Relaxed structures from a DFT study of Bi on Cd's site in Mg3CdTe4 (P-43m)

They can include metastable forms and reference structures, such as a clean host or a free molecule. Learned potentials proposed many of the starting structures, and made any amorphous part.

A periodic cell (BiCd5Mg18Te24, charge +3), relaxed in r2SCAN+rVV10:
48
Lattice="6.4584 -6.4584 6.4584 6.4584 -6.4584 -6.4584 6.4584 12.9167 0" pbc="T T T"
Bi 12.912 6.459 -6.454
Te 8.169 -4.77 -4.762
Te 11.293 -1.66 -4.808
Te 8.082 1.665 -4.81
Te 11.197 4.767 -4.768
Mg 9.688 0.003 -3.28
Mg 6.391 -3.14 -3.169
Mg 12.974 3.147 -3.173
Mg 9.593 6.542 -3.157
Mg 9.778 -6.539 -3.148
Te 8.136 -1.64 -1.663
Te 11.239 1.642 -1.659
Te 4.834 -4.821 -1.643
Te 11.269 -4.785 -1.641
Te 14.497 -1.606 -1.606
Te 4.872 1.603 -1.604
Te 8.102 4.789 -1.648
Te 14.535 4.822 -1.645
Mg 16.051 -3.301 -0.109
Mg 3.323 3.297 -0.097
Cd 6.458 -6.458 0.013
Cd 12.915 -6.404 -0.014
Mg 9.701 -3.203 0.012
Cd 6.536 -0.022 0.006
Cd 12.842 0.02 0.007
Mg 9.664 3.205 0.007
Cd 6.466 6.398 -0.009
Mg 9.617 -9.607 0.091
Mg 9.753 9.61 0.089
Te 11.286 -8.06 1.634
Te 8.093 -4.822 1.605
Te 4.843 -1.641 1.634
Te 14.524 1.649 1.635
Te 11.274 4.825 1.599
Te 8.087 8.066 1.638
Te 11.269 -1.623 1.652
Te 8.104 1.623 1.655
Mg 9.754 -6.342 3.177
Mg 6.576 -3.159 3.171
Mg 12.891 -3.217 3.223
Mg 9.686 -0.001 3.239
Mg 6.479 3.217 3.224
Mg 12.792 3.165 3.169
Mg 9.612 6.337 3.175
Te 4.757 -4.757 4.755
Te 14.608 4.76 4.76
Te 8.083 -1.611 4.855
Te 11.297 1.606 4.853

A periodic cell (BiCd5Mg18Te24, charge +1), relaxed in r2SCAN+rVV10:
48
Lattice="6.4584 -6.4584 6.4584 6.4584 -6.4584 -6.4584 6.4584 12.9167 0" pbc="T T T"
Te 11.297 -1.621 -4.805
Te 8.079 1.62 -4.797
Te 8.201 -4.705 -4.711
Te 11.175 4.708 -4.727
Mg 9.746 -6.483 -3.172
Mg 6.428 -3.156 -3.172
Mg 9.691 -0.001 -3.224
Mg 12.949 3.167 -3.177
Mg 9.634 6.481 -3.179
Te 4.842 -4.836 -1.647
Te 11.294 -4.808 -1.614
Te 8.108 -1.621 -1.613
Te 14.538 -1.636 -1.63
Te 4.823 1.634 -1.634
Te 11.272 1.627 -1.618
Te 8.084 4.807 -1.624
Te 14.532 4.84 -1.64
Cd 6.456 -6.455 0.013
Cd 12.932 -6.444 -0.003
Mg 3.284 -3.278 0.031
Mg 16.075 -3.293 -0.037
Mg 9.695 -3.222 0.011
Cd 6.479 0.029 -0.003
Cd 12.894 -0.02 0.002
Mg 9.678 3.223 0.006
Mg 3.291 3.287 -0.032
Mg 16.09 3.281 0.034
Cd 6.447 6.441 -0.012
Te 11.292 -8.09 1.614
Te 8.089 -4.821 1.629
Te 4.824 -1.611 1.615
Te 11.28 -1.639 1.648
Te 8.092 1.644 1.647
Te 14.55 1.616 1.619
Te 11.276 4.827 1.625
Te 8.078 8.094 1.608
Mg 9.73 -6.42 3.181
Mg 6.507 -3.161 3.177
Mg 12.909 -3.227 3.23
Mg 9.682 -0.003 3.219
Mg 6.457 3.227 3.229
Mg 12.854 3.161 3.172
Mg 9.624 6.411 3.177
Te 4.712 -4.706 4.698
Te 14.644 4.701 4.7
Te 8.099 -1.625 4.832
Te 11.269 1.619 4.828
Bi 6.458 -6.453 6.451

A periodic cell (BiCd5Mg18Te24, charge -1), relaxed in r2SCAN+rVV10 with forces of up to 0.12 eV/Å left:
48
Lattice="6.4584 -6.4584 6.4584 6.4584 -6.4584 -6.4584 6.4584 12.9167 0" pbc="T T T"
Te 8.03 -4.873 -4.852
Te 11.264 -1.625 -4.79
Te 11.132 4.668 -4.51
Mg 9.653 -6.339 -3.247
Mg 6.58 -3.236 -3.244
Mg 12.884 -3.228 -3.213
Mg 9.687 0.052 -3.234
Mg 6.517 3.24 -3.245
Mg 13.023 3.187 -3.142
Mg 9.661 6.57 -3.14
Te 11.125 -11.003 -1.785
Te 1.905 -1.786 -1.798
Te 8.155 -8.05 -1.601
Te 4.88 -4.753 -1.601
Te 11.298 -4.822 -1.593
Te 8.115 -1.578 -1.609
Te 14.5 -1.638 -1.625
Te 11.312 1.613 -1.599
Te 4.853 1.724 -1.608
Te 8.079 4.86 -1.605
Mg 16.269 -3.119 -0.08
Cd 6.489 -6.432 -0.039
Cd 12.968 -6.448 0.015
Mg 9.694 -3.209 -0.002
Cd 6.466 0.059 -0.003
Mg 9.692 3.237 -0.034
Mg 9.666 -9.622 0.123
Mg 3.293 -3.239 0.111
Cd 12.934 -0.002 0.055
Mg 3.179 3.189 0.118
Cd 6.472 6.461 0.074
Te 8.105 -4.804 1.648
Te 14.598 -4.779 1.583
Te 11.295 4.84 1.555
Te 11.361 -8.058 1.669
Te 11.285 -1.646 1.655
Te 4.849 -1.54 1.659
Te 8.116 1.67 1.658
Te 14.496 1.675 1.687
Te 8.146 8.041 1.685
Mg 9.793 -6.372 3.217
Mg 6.52 -3.127 3.205
Mg 9.696 -0.004 3.234
Mg 12.812 3.34 3.329
Mg 9.807 6.357 3.342
Te 11.302 1.571 4.842
Te 8.147 -1.626 4.856
Bi 12.286 5.824 5.833

A periodic cell (BiCd5Mg18Te24, charge -3), relaxed in r2SCAN+rVV10 with forces of up to 0.21 eV/Å left:
48
Lattice="6.4584 -6.4584 6.4584 6.4584 -6.4584 -6.4584 6.4584 12.9167 0" pbc="T T T"
Te 7.962 -4.744 -4.852
Te 8.248 1.665 -4.943
Te 11.232 -1.69 -4.703
Te 10.672 4.689 -3.999
Mg 13.094 3.404 -3.623
Mg 9.571 -6.274 -3.271
Mg 6.644 3.261 -3.292
Mg 6.417 -3.193 -3.224
Mg 9.716 0.093 -3.18
Mg 9.502 6.838 -2.936
Te 8.077 -8.015 -1.673
Te 11.469 1.638 -1.68
Te 4.866 1.784 -1.676
Te 11.338 -4.816 -1.648
Te 8.058 -1.539 -1.638
Te 11.406 -11.242 -1.536
Te 14.71 -1.754 -1.549
Te 7.975 4.899 -1.467
Te 4.738 -4.545 -1.396
Mg 9.716 -9.643 -0.105
Mg 9.692 -3.192 -0.098
Cd 13.024 -0.033 -0.056
Mg 9.792 3.244 -0.115
Cd 12.846 6.505 -0.076
Cd 13.043 -6.448 -0.022
Mg 16.703 -3.076 -0.006
Cd 6.369 0.05 -0.008
Mg 3.146 3.232 0.066
Cd 6.354 6.473 0.178
Mg 9.192 9.919 0.209
Bi 6.279 11.398 0.245
Te 8.04 -4.692 1.548
Te 11.364 -1.706 1.548
Te 11.325 -8.006 1.552
Te 4.696 -1.511 1.635
Te 8.143 1.646 1.563
Te 14.518 1.722 1.575
Te 11.316 4.808 1.623
Te 8.222 7.825 1.791
Mg 9.787 -6.234 3.058
Mg 9.697 -0.113 3.093
Mg 6.291 -3.19 3.197
Mg 6.57 3.235 3.261
Mg 12.893 3.249 3.307
Mg 9.909 6.399 3.445
Te 8.378 -8.11 4.401
Te 8.099 -1.665 4.728
Te 11.291 1.427 4.709

A periodic cell (BiCd5Mg18Te24, charge -2, atomic moments summing to 0.6 μB), relaxed in r2SCAN+rVV10 with forces of up to 0.31 eV/Å left:
48
Lattice="6.4584 -6.4584 6.4584 6.4584 -6.4584 -6.4584 6.4584 12.9167 0" pbc="T T T"
Te 8.08 -4.894 -4.94
Te 11.236 -1.592 -4.852
Te 11.035 4.116 -4.073
Mg 9.903 6.52 -3.366
Mg 9.662 -6.403 -3.312
Mg 6.618 -3.284 -3.297
Mg 9.705 0.129 -3.274
Mg 6.589 3.232 -3.22
Mg 13.223 3.008 -2.96
Te 11.292 -4.846 -1.66
Te 8.16 -1.587 -1.672
Te 14.451 -1.638 -1.714
Te 4.862 1.687 -1.673
Te 4.895 -4.753 -1.641
Te 8.108 4.958 -1.629
Te 8.194 -8.025 -1.539
Te 1.597 -1.495 -1.539
Te 11.354 1.491 -1.451
Mg 3.215 -3.147 -0.077
Mg 16.384 -2.908 -0.124
Cd 6.482 0.04 -0.066
Mg 9.73 3.308 -0.061
Mg 9.785 -9.713 0.042
Cd 12.92 -6.456 0.031
Cd 6.455 -6.417 0.004
Mg 9.734 -3.211 -0.039
Mg 3.202 3.195 0.022
Cd 6.436 6.501 0.01
Bi 17.894 -0.296 0.248
Cd 12.967 -0.119 0.154
Te 14.587 -4.756 1.488
Te 8.177 -4.821 1.613
Te 4.864 -1.571 1.568
Te 8.114 1.689 1.585
Te 11.334 4.826 1.645
Te 8.18 8.057 1.589
Te 11.344 -8.103 1.686
Te 11.265 -1.691 1.731
Te 14.558 1.664 1.661
Mg 6.574 -3.122 3.111
Mg 9.7 0.075 3.231
Mg 6.389 3.225 3.159
Mg 9.699 -6.51 3.289
Mg 13.031 3.326 3.304
Mg 9.745 6.432 3.276
Te 4.748 -4.548 4.545
Te 8.129 -1.584 4.815
Te 11.322 1.689 4.791

A periodic cell (BiCd5Mg18Te24, atomic moments summing to 0.6 μB), relaxed in r2SCAN+rVV10 with forces of up to 0.10 eV/Å left:
48
Lattice="6.4584 -6.4584 6.4584 6.4584 -6.4584 -6.4584 6.4584 12.9167 0" pbc="T T T"
Te 7.988 -4.919 -4.919
Te 11.267 -1.639 -4.779
Te 8.069 1.624 -4.806
Te 11.123 4.66 -4.529
Mg 9.654 -6.363 -3.262
Mg 6.55 -3.252 -3.261
Mg 12.937 -3.212 -3.208
Mg 9.691 0.024 -3.21
Mg 6.494 3.257 -3.203
Mg 12.998 3.179 -3.109
Mg 9.648 6.541 -3.109
Te 1.889 -1.776 -1.806
Te 8.127 -8.033 -1.611
Te 4.883 -4.778 -1.61
Te 11.286 -4.796 -1.629
Te 8.111 -1.623 -1.623
Te 14.593 -1.632 -1.617
Te 11.294 1.618 -1.579
Te 4.843 1.708 -1.595
Te 8.093 4.842 -1.569
Cd 6.474 -6.437 0.018
Cd 12.922 -6.447 -0.027
Mg 9.71 -3.201 0.011
Mg 16.139 -3.239 0.045
Cd 6.485 0.038 -0.02
Cd 12.929 -0.041 0.016
Mg 9.716 3.248 0.035
Cd 6.414 6.446 0.034
Mg 9.662 -9.598 0.079
Mg 3.32 -3.245 0.086
Mg 3.186 3.198 0.089
Te 8.119 -4.799 1.644
Te 14.562 1.619 1.627
Te 8.078 8.101 1.625
Te 11.348 -8.078 1.652
Te 11.295 -1.63 1.674
Te 4.846 -1.548 1.652
Te 8.109 1.657 1.653
Te 11.311 4.85 1.66
Mg 9.806 -6.366 3.193
Mg 6.555 -3.1 3.183
Mg 9.72 0.043 3.246
Mg 12.932 3.217 3.222
Mg 9.679 6.474 3.219
Te 4.68 -4.549 4.636
Te 8.164 -1.6 4.856
Te 11.301 1.67 4.856
Bi 12.47 6.027 6.027

A periodic cell (BiCd5Mg18Te24, charge +2, atomic moments summing to 0.6 μB), relaxed in r2SCAN+rVV10:
48
Lattice="6.4584 -6.4584 6.4584 6.4584 -6.4584 -6.4584 6.4584 12.9167 0" pbc="T T T"
Te 11.292 -1.642 -4.81
Te 8.078 1.646 -4.806
Te 11.193 4.744 -4.754
Te 8.184 -4.751 -4.749
Mg 9.686 0.001 -3.256
Mg 9.768 -6.519 -3.169
Mg 6.411 -3.157 -3.18
Mg 12.962 3.155 -3.178
Mg 9.607 6.517 -3.175
Te 4.846 -4.841 -1.652
Te 11.275 -4.798 -1.635
Te 8.121 -1.639 -1.649
Te 14.515 -1.627 -1.621
Te 4.854 1.619 -1.618
Te 11.251 1.638 -1.647
Te 8.096 4.799 -1.64
Te 14.542 4.823 -1.648
Mg 16.064 -3.295 -0.073
Mg 3.308 3.289 -0.069
Cd 12.924 -6.416 -0.016
Mg 9.692 -3.216 0.008
Cd 6.516 -0.002 -0.004
Cd 12.856 -0.006 -0.008
Mg 9.672 3.215 0.005
Cd 6.46 6.416 -0.009
Cd 12.924 6.449 0.013
Mg 3.306 -3.307 0.063
Mg 16.082 3.289 0.069
Te 11.295 -8.077 1.617
Te 8.094 -4.83 1.619
Te 4.844 -1.633 1.621
Te 11.267 -1.633 1.646
Te 8.101 1.631 1.646
Te 14.527 1.626 1.617
Te 11.276 4.825 1.615
Te 8.087 8.078 1.623
Mg 9.759 -6.38 3.174
Mg 6.544 -3.167 3.177
Mg 12.898 -3.218 3.224
Mg 9.685 0 3.23
Mg 6.466 3.217 3.219
Mg 12.823 3.157 3.169
Mg 9.617 6.372 3.179
Te 14.653 4.709 4.716
Te 11.191 8.182 4.729
Te 8.092 -1.618 4.842
Te 11.284 1.611 4.844
Bi 6.472 -6.469 6.434

A periodic cell (BiCd5Mg18Te24, charge -2, atomic moments summing to 0.6 μB), relaxed in r2SCAN+rVV10 with forces of up to 0.21 eV/Å left:
48
Lattice="6.4584 -6.4584 6.4584 6.4584 -6.4584 -6.4584 6.4584 12.9167 0" pbc="T T T"
Bi 6.799 -4.956 -6.119
Te 11.392 4.874 -4.965
Te 8.193 1.68 -4.736
Te 8.851 -4.495 -3.99
Mg 6.341 -3.439 -3.447
Mg 12.786 -3.226 -3.277
Mg 12.841 3.247 -3.325
Mg 9.782 6.35 -3.327
Mg 9.696 -0.104 -3.212
Mg 9.915 -6.736 -2.951
Te 14.513 -1.693 -1.674
Te 7.942 -1.61 -1.652
Te 11.285 1.6 -1.665
Te 4.784 1.658 -1.676
Te 8.077 4.842 -1.687
Te 14.477 4.729 -1.572
Te 11.222 8.058 -1.639
Te 11.456 -4.888 -1.448
Mg 9.62 -3.234 -0.11
Mg 2.971 3.024 -0.056
Mg 9.674 3.23 -0.075
Cd 6.43 6.5 -0.053
Mg 9.604 9.748 -0.109
Cd 6.439 -6.433 -0.014
Mg 16.21 -3.187 0.023
Cd 12.953 0.003 -0.032
Cd 6.436 0.071 -0.016
Mg 16.184 3.175 0.014
Cd 13.089 -6.494 0.158
Te 4.784 4.838 1.481
Te 11.225 -8.026 1.638
Te 8.095 -4.82 1.612
Te 4.839 -1.657 1.559
Te 11.243 -1.631 1.56
Te 14.575 1.586 1.643
Te 8.066 1.705 1.611
Te 11.283 4.774 1.591
Te 8.067 8.104 1.568
Mg 9.602 6.382 3.122
Mg 6.449 -3.232 3.202
Mg 12.875 -3.208 3.2
Mg 9.683 0.046 3.156
Mg 12.997 3.257 3.237
Mg 9.59 -6.495 3.297
Te 11.074 8.176 4.573
Te 8.098 -1.571 4.75
Te 11.262 1.664 4.752
Te 14.422 4.897 4.872

A periodic cell (BiCd5Mg18Te24, charge -2, atomic moments summing to 0.6 μB), relaxed in r2SCAN+rVV10 with forces of up to 0.23 eV/Å left:
48
Lattice="6.4584 -6.4584 6.4584 6.4584 -6.4584 -6.4584 6.4584 12.9167 0" pbc="T T T"
Te 8.004 -4.816 -4.933
Te 11.221 -1.641 -4.723
Te 10.603 4.577 -4.122
Mg 9.591 -6.32 -3.311
Mg 6.538 -3.203 -3.3
Mg 6.635 3.246 -3.27
Mg 12.928 3.396 -3.3
Mg 9.676 0.128 -3.224
Mg 9.504 6.765 -2.985
Te 11.304 -4.838 -1.663
Te 14.594 -1.612 -1.679
Te 8.14 -8.04 -1.636
Te 8.093 -1.555 -1.649
Te 11.387 1.623 -1.597
Te 4.902 1.74 -1.649
Te 11.365 -11.343 -1.535
Te 4.91 -4.706 -1.548
Te 7.994 4.906 -1.457
Mg 16.488 -3.018 -0.173
Mg 9.733 -9.713 -0.05
Mg 9.704 -3.205 -0.084
Cd 6.494 -6.461 0.01
Cd 12.993 -6.475 -0.041
Mg 3.208 -3.114 0.008
Cd 6.427 0.024 0.004
Cd 12.993 -0.028 0.028
Mg 9.752 3.26 -0.03
Mg 3.198 3.221 0.056
Cd 6.349 6.49 0.149
Bi 6.142 11.474 0.137
Te 14.635 -4.79 1.463
Te 11.333 -8.061 1.564
Te 8.092 -4.728 1.601
Te 11.345 -1.715 1.593
Te 8.127 1.646 1.61
Te 14.473 1.744 1.636
Te 8.093 8.146 1.637
Te 4.805 -1.564 1.675
Te 11.271 4.884 1.654
Mg 9.834 -6.293 3.098
Mg 9.678 -0.111 3.126
Mg 6.491 3.232 3.242
Mg 6.357 -3.26 3.277
Mg 9.732 6.578 3.277
Mg 12.838 3.327 3.362
Te 8.408 -8.141 4.502
Te 11.265 1.469 4.728
Te 8.111 -1.683 4.768

A periodic cell (BiCd5Mg18Te24, charge -1), relaxed in r2SCAN+rVV10:
48
Lattice="6.4584 -6.4584 6.4584 6.4584 -6.4584 -6.4584 6.4584 12.9167 0" pbc="T T T"
Te 8.034 -4.871 -4.866
Te 11.253 -1.629 -4.787
Te 11.139 4.648 -4.435
Mg 9.644 -6.339 -3.25
Mg 6.589 -3.233 -3.252
Mg 9.683 0.079 -3.253
Mg 6.551 3.218 -3.256
Mg 12.87 -3.253 -3.226
Mg 13.044 3.172 -3.101
Mg 9.668 6.558 -3.101
Te 11.106 -11.024 -1.799
Te 1.834 -1.773 -1.78
Te 14.474 -1.641 -1.653
Te 8.154 -8.035 -1.58
Te 11.289 -4.83 -1.588
Te 4.883 -4.738 -1.594
Te 8.126 -1.571 -1.622
Te 11.309 1.608 -1.577
Te 4.858 1.72 -1.619
Te 8.08 4.845 -1.58
Mg 16.377 -3.002 -0.16
Cd 6.471 -6.426 -0.014
Cd 12.982 -6.413 0.045
Mg 9.699 -3.2 -0.003
Cd 6.461 0.045 -0.016
Mg 9.705 3.239 -0.001
Mg 9.695 -9.606 0.112
Mg 3.28 -3.224 0.098
Cd 12.917 -0.031 0.054
Mg 3.182 3.193 0.101
Cd 6.444 6.449 0.063
Te 14.659 -4.727 1.533
Te 14.552 1.629 1.647
Te 11.307 4.833 1.601
Te 11.361 -8.042 1.684
Te 8.103 -4.791 1.65
Te 11.288 -1.662 1.677
Te 4.841 -1.541 1.657
Te 8.109 1.652 1.653
Te 8.121 8.055 1.659
Mg 9.762 -6.377 3.233
Mg 6.506 -3.131 3.211
Mg 9.682 -0.019 3.239
Mg 12.88 3.248 3.261
Mg 9.745 6.378 3.309
Te 11.312 1.567 4.808
Te 8.122 -1.622 4.866
Bi 12.239 5.831 5.909

A periodic cell (BiCd5Mg18Te24, charge -3), relaxed in r2SCAN+rVV10:
48
Lattice="6.4584 -6.4584 6.4584 6.4584 -6.4584 -6.4584 6.4584 12.9167 0" pbc="T T T"
Te 8.156 -4.948 -4.853
Te 11.183 4.251 -4.157
Mg 9.897 6.622 -3.646
Mg 6.652 -3.322 -3.265
Mg 9.705 0.14 -3.297
Mg 9.66 -6.56 -3.233
Mg 6.556 3.286 -3.206
Mg 13.271 3.027 -2.989
Te 11.294 -4.912 -1.652
Te 4.899 -4.833 -1.686
Te 14.252 -1.678 -1.71
Te 8.188 -1.585 -1.67
Te 4.845 1.677 -1.713
Te 8.132 5.009 -1.707
Te 1.704 -1.537 -1.511
Te 11.298 1.582 -1.512
Te 8.301 -8.203 -1.391
Mg 3.261 -3.25 -0.052
Mg 16.275 -2.688 -0.06
Cd 6.495 0.069 -0.099
Mg 9.699 3.381 -0.071
Cd 12.927 6.383 -0.065
Mg 9.751 -3.242 -0.049
Mg 3.192 3.147 0.029
Cd 6.48 6.559 -0.021
Cd 12.95 -6.469 0.063
Bi 17.885 -0.067 0.061
Cd 12.87 -0.048 0.138
Mg 16.372 2.728 0.222
Te 14.579 -4.697 1.532
Te 4.921 -1.577 1.526
Te 4.76 4.893 1.54
Te 11.388 -8.208 1.647
Te 8.222 -4.906 1.557
Te 8.108 1.722 1.574
Te 11.203 -1.66 1.738
Te 11.264 4.876 1.689
Te 8.245 7.963 1.659
Te 14.287 1.724 1.795
Mg 6.723 -3.096 3.018
Mg 6.284 3.19 3.107
Mg 9.749 -6.606 3.24
Mg 9.71 0.154 3.267
Mg 12.894 3.44 3.444
Mg 9.796 6.351 3.583
Te 4.72 -4.328 4.305
Te 8.176 -1.57 4.823
Te 11.21 1.788 4.928

A periodic cell (BiCd5Mg18Te24, charge -3), relaxed in r2SCAN+rVV10 with forces of up to 0.22 eV/Å left:
48
Lattice="6.4584 -6.4584 6.4584 6.4584 -6.4584 -6.4584 6.4584 12.9167 0" pbc="T T T"
Te 8.133 -4.871 -4.917
Te 11.229 -1.546 -4.9
Te 11.105 4.033 -3.933
Mg 9.898 6.56 -3.641
Mg 9.646 -6.458 -3.299
Mg 6.624 -3.299 -3.285
Mg 9.729 0.17 -3.281
Mg 6.571 3.245 -3.18
Mg 13.285 2.95 -2.897
Te 14.379 -1.647 -1.761
Te 11.286 -4.854 -1.68
Te 4.883 -4.814 -1.703
Te 8.17 -1.574 -1.684
Te 4.853 1.665 -1.677
Te 8.112 5.012 -1.692
Te 1.68 -1.47 -1.575
Te 8.291 -8.112 -1.464
Te 11.359 1.439 -1.398
Mg 3.248 -3.177 -0.137
Mg 9.74 -3.203 -0.05
Cd 6.489 0.033 -0.058
Mg 9.732 3.342 -0.137
Cd 12.921 6.447 -0.063
Cd 12.946 -6.45 0.002
Mg 16.297 -2.75 0
Mg 3.202 3.212 0.002
Cd 6.458 6.55 -0.038
Mg 16.283 2.978 0.143
Cd 13.022 -0.142 0.205
Bi 17.871 -0.348 0.368
Te 14.561 -4.726 1.513
Te 11.387 -8.14 1.635
Te 8.175 -4.837 1.566
Te 4.872 -1.597 1.556
Te 8.118 1.721 1.555
Te 11.273 4.869 1.624
Te 8.215 8.067 1.578
Te 11.252 -1.694 1.752
Te 14.364 1.772 1.765
Mg 6.573 -3.156 3.1
Mg 6.339 3.232 3.104
Mg 9.74 -6.538 3.209
Mg 9.727 0.138 3.228
Mg 9.725 6.447 3.32
Mg 12.894 3.449 3.412
Te 4.822 -4.611 4.575
Te 8.146 -1.574 4.764
Te 11.222 1.771 4.889

A periodic cell (BiCd5Mg18Te24, charge -2, atomic moments summing to 0.6 μB), relaxed in r2SCAN+rVV10 with forces of up to 0.27 eV/Å left:
48
Lattice="6.4584 -6.4584 6.4584 6.4584 -6.4584 -6.4584 6.4584 12.9167 0" pbc="T T T"
Te 8.092 -4.887 -4.923
Te 11.229 -1.586 -4.857
Te 11.068 4.176 -4.151
Mg 9.658 -6.412 -3.302
Mg 6.618 -3.284 -3.287
Mg 9.699 0.125 -3.269
Mg 9.865 6.482 -3.308
Mg 6.585 3.225 -3.232
Mg 13.212 3.018 -2.988
Te 14.387 -1.657 -1.721
Te 8.157 -1.586 -1.662
Te 4.856 1.694 -1.676
Te 11.289 -4.863 -1.647
Te 4.884 -4.758 -1.64
Te 8.095 4.932 -1.614
Te 8.18 -8.032 -1.537
Te 1.587 -1.51 -1.525
Te 11.343 1.52 -1.469
Mg 16.369 -2.879 -0.173
Mg 3.204 -3.169 -0.051
Cd 6.478 0.051 -0.069
Mg 9.791 -9.704 0.041
Cd 12.93 -6.453 0.048
Cd 6.449 -6.417 0.005
Mg 9.739 -3.213 -0.037
Mg 3.198 3.199 0.024
Mg 9.728 3.307 -0.037
Cd 6.449 6.518 0.035
Bi 17.929 -0.275 0.112
Cd 12.944 -0.099 0.143
Te 14.604 -4.747 1.489
Te 8.183 -4.829 1.612
Te 4.863 -1.561 1.557
Te 8.112 1.682 1.596
Te 8.213 8.013 1.632
Te 11.345 -8.101 1.698
Te 11.264 -1.685 1.729
Te 14.589 1.636 1.653
Te 11.346 4.818 1.658
Mg 6.602 -3.094 3.086
Mg 6.354 3.203 3.145
Mg 9.709 0.077 3.242
Mg 9.694 -6.516 3.305
Mg 13.05 3.305 3.294
Mg 9.791 6.373 3.379
Te 4.731 -4.472 4.495
Te 8.133 -1.576 4.82
Te 11.335 1.689 4.796

A periodic cell (BiCd11Mg36Te48, charge +1), relaxed in r2SCAN+rVV10:
96
Lattice="6.4584 12.9167 6.4584 6.4584 6.4584 -12.9167 -6.4584 12.9167 -6.4584" pbc="T T T"
Mg 0.036 16.082 -16.083
Te 1.629 17.744 -14.545
Mg 3.167 9.75 -12.886
Cd 0.006 12.924 -12.913
Mg 3.234 16.14 -12.912
Cd 0.005 19.381 -12.901
Mg 3.229 22.606 -12.904
Te 4.827 11.286 -11.291
Te 1.636 14.55 -11.283
Te -1.635 17.74 -11.287
Te 4.823 17.738 -11.286
Te 1.638 21.012 -11.279
Te 4.82 24.204 -11.283
Mg -3.164 12.948 -9.758
Mg 0.014 9.687 -9.694
Mg 3.224 12.92 -9.685
Mg 6.448 16.136 -9.698
Mg 0.004 16.15 -9.698
Mg 3.227 19.369 -9.695
Mg 6.443 22.603 -9.697
Mg 3.22 25.817 -9.687
Mg 3.167 6.49 -9.628
Mg 6.419 9.753 -9.623
Te 4.825 8.087 -8.09
Te 1.634 11.28 -8.098
Te 8.104 11.301 -8.074
Te -1.63 14.544 -8.097
Te 4.82 14.551 -8.099
Te 1.638 17.731 -8.102
Te 8.083 17.741 -8.096
Te 4.823 21.003 -8.108
Te 1.631 24.19 -8.097
Te 8.076 24.212 -8.115
Te 4.801 27.451 -8.08
Mg 3.23 3.232 -6.452
Cd 0.009 6.467 -6.46
Mg 3.223 9.693 -6.456
Cd 0.02 12.922 -6.46
Cd 6.434 12.918 -6.454
Mg 3.227 16.142 -6.464
Mg 9.617 16.078 -6.498
Mg -3.163 16.209 -6.5
Cd 0.007 19.374 -6.49
Cd 6.438 19.371 -6.467
Mg 3.232 22.595 -6.484
Mg -3.164 9.625 -6.433
Te 1.636 8.092 -4.827
Te -1.628 11.287 -4.836
Te 4.819 11.276 -4.825
Te 8.073 14.535 -4.805
Te 1.639 14.554 -4.825
Te 4.825 17.732 -4.834
Te -1.615 17.76 -4.818
Te 1.656 20.989 -4.849
Te 8.092 20.996 -4.839
Te 4.839 24.175 -4.847
Te -4.721 14.661 -4.723
Te 11.174 17.633 -4.723
Mg 0.039 3.293 -3.3
Mg -0.039 22.534 -3.31
Mg -3.228 6.466 -3.232
Mg 3.235 6.462 -3.239
Mg 0.004 9.682 -3.231
Mg 6.456 9.685 -3.236
Mg -3.167 12.879 -3.17
Mg 3.224 12.911 -3.236
Mg 0.014 16.148 -3.234
Mg 6.436 16.138 -3.23
Mg 3.235 19.357 -3.243
Te 1.74 24.088 -1.757
Te 4.842 20.993 -1.665
Te 1.629 4.828 -1.635
Te -1.64 8.097 -1.644
Te 4.821 8.093 -1.644
Te 1.633 11.279 -1.642
Te 4.811 14.545 -1.64
Te -1.623 14.57 -1.626
Te 1.637 17.745 -1.642
Te 8.075 17.719 -1.627
Te -1.632 21.007 -1.636
Cd -0.002 6.475 -0.006
Mg 3.22 9.677 -0.016
Cd -0.002 12.901 -0.006
Cd 6.454 12.912 -0.028
Mg 3.224 16.146 -0.02
Cd -0.001 19.358 -0.006
Bi 0.004 25.827 -0.009
Te 1.635 8.092 1.632
Te 4.824 11.281 1.616
Te 8.085 14.539 1.624
Te 1.619 14.567 1.614
Te 4.807 17.754 1.613
Te 1.629 21.009 1.623
Mg 3.224 6.46 3.221
Mg 3.166 12.877 3.16
Te 4.721 14.66 4.713
